DFT results

## HfBeC (P6₃/mmc)
phonons alone in r²SCAN, at 300 K results
mean free path of conduction electrons at 300 K with the r2SCAN meta-GGA: 28.7 nm

## BaXeF₈ (P422)
r²SCAN+rVV10 results
volume: 15 Å3/atom

## OsSb2 (Pnnm), (101) surface
r²SCAN results
surface energy per unit area: 1.2 J m-2

## Ta₂FeCoSnSb (R3m), temperature: 300
HSE06 results
κ_L along the highest-κ_L direction (BTE, HSE06, 300 K): 24.29 W/(m K)
directionally averaged lattice thermal conductivity κ_L of the isotopically pure crystal at 300 K from the HSE06 phonon BTE: 24.58 W/(m K)
HSE06-BTE ratio of four-phonon to total scattering for heat-conducting modes at T = 300 K: 2.9 %
Λ_50 at 300 K (phonon BTE, HSE06): 64.7 nm
a-axis lattice thermal conductivity at 300 K (BTE, HSE06): 24.29 W/(m K)
phononic thermal conductivity κ_ph parallel to the crystallographic b axis at 300 K from the BTE at the HSE06 level: 24.29 W/(m K)

## Ag₂O₃ (Fdd2)
r²SCAN+rVV10 results
formation energy from the elements: -0.1 eV/atom
expt.: formation enthalpy 33.9 kJ/mol (298 K)

## CoNi₂Si₆(101) slab (C2/c), treated as non-magnetic
PBEsol results
work function: 4.9 eV

## HfPt₁₅In₂Sn₂ (P4/mmm)
r²SCAN results
bulk modulus B: 225 GPa

## BaCa₂P₂(0001) slab (P3̄m1)
r²SCAN+rVV10 results
surface energy per unit area: 0.7 J m-2

## Rb₂HfO₃ (Cmce)
r²SCAN0 results
calculated direct band gap: 5.83 eV
volumetric mass density: 5.05 g cm⁻³
energy relative to the most stable decomposition products: 102 meV atom⁻¹

## Zn₂I₃Cl₃ (C2)
r²SCANh results
volume: 35 Å3/atom

## NaLiSrMgF₆ (P2₁)
r²SCAN results
calculated direct band gap: 8.05 eV

## B8AsP (R3m), (01-12) surface
r²SCAN+rVV10 results
remark: may be polar
surface energy per unit area: 2.6 J m-2

## Tl₂MgNiGaAl₉F₃₆ (P1̄)
r²SCAN results
formation energy from the elements: -3.5 eV/atom

## güggenite (Cu₂MgO₃)
r²SCAN+U results
formation energy from the elements: -1.5 eV/atom

## MgAl₂SnP₄ (I4̄), temperature: 300, grain: 20
r²SCAN results
max. principal κ_L (300 K, BTE, r2SCAN): 25.97 W/(m K)
average lattice thermal conductivity κ_L at 300 K without isotope scattering (Boltzmann transport equation, r2SCAN): 26.27 W/(m K)
four-phonon scattering fraction for heat-carrying modes at 300 K from the Boltzmann transport equation with r2SCAN: 5.2 %
phonon MFP at 50% of cumulative κ_L at 300 K from the Boltzmann transport equation with r2SCAN: 276.1 nm
lattice thermal conductivity along the a axis at 300 K from the Boltzmann transport equation with r2SCAN: 25.97 W/(m K)
κ_L along b at 300 K (r2SCAN, phonon BTE): 25.97 W/(m K)

## ScTi₂Ru₃ (P4/mmm)
PBEsol results
modulus of elasticity in shear: 96 GPa
Young's modulus E: 249 GPa

## PbCoGeO₄ (P2₁)
r²SCAN+U results
formation energy from the elements: -1.6 eV/atom

## NiPd₂O₃ (Cccm), temperature: 300
Boltzmann equation in PET-MAD, on a structure that the potential relaxed and DFT didn't results
MLIP-BTE ⟨κ_lat⟩ at 300 K: 57.31 W/(m K)
κ_ph at 300 K along the most thermally conductive direction, from the BTE using a machine learning potential (MLP): 63.31 W/(m K)
lowest principal lattice thermal conductivity (LTC) at 300 K from a phonon BTE calculation with a machine learning potential (MLP): 48.92 W/(m K)
ratio of κ_L along the most conductive direction to that along the least conductive at 300 K (Boltzmann transport, ML interatomic potential): 1.29
MLIP-BTE average κ_lat at 300 K with no isotope scattering: 64.59 W/(m K)
average phonon linewidth-to-frequency ratio at 300 K from the Boltzmann transport equation with a machine-learned interatomic potential: 0.33 %

## Sr4Ga8Ge15 (R3), temperature: 300, mass of: Ga, mass: 27.0
Boltzmann equation in r²SCAN+rVV10, with Ga's mass set to 27 results
wave-like tunneling fraction of the lattice thermal conductivity at 300 K from the Boltzmann transport equation in r2SCAN with the mass of one element altered: 55.16 %
relative weight of four-phonon processes in the scattering of heat-conducting phonons at 300 K after changing the mass of one atomic species (r2SCAN Boltzmann transport): 15.2 %
phonon MFP at 50% κ_L accumulation at 300 K from the r2SCAN BTE with the atomic mass of one element modified: 3.2 nm
κ_L along a at 300 K (BTE, r2SCAN, one element's mass modified): 0.39 W/(m K)
phonon thermal conductivity along the b axis at T = 300 K from r²SCAN Boltzmann transport calculations with the mass of one atomic species modified: 0.39 W/(m K)
c-axis lattice thermal conductivity at 300 K from the Boltzmann transport equation in r2SCAN with the atomic mass of one element altered: 0.42 W/(m K)

## Zn2AlSbS2 (Cmc21)
r²SCAN results
formation energy from the elements: -0.7 eV/atom

## HfNb₄N (P4/nmm)
r²SCAN results
volumetric mass density: 9.73 g cm⁻³
energy relative to the most stable decomposition products: 35 meV atom⁻¹
cohesive energy (E_coh): 6.75 eV/atom
density of states at the Fermi level: 0.86 per eV per atom

## NaBiTeSe (R3m), temperature: 900, bands: hse06, carriers: holes, doping: 19
r²SCAN's bands fitted to HSE06's (with spin-orbit coupling) results
SOC-included HSE06 gap of the input bands: 0.90 eV

## Ru2HfGa (Fm-3m), (111) surface
r²SCAN results
surface energy per unit area: 2.5 J m-2

## PdGe2O6 (P-31m)
r²SCAN results
net magnetization: 0.0 μB per atom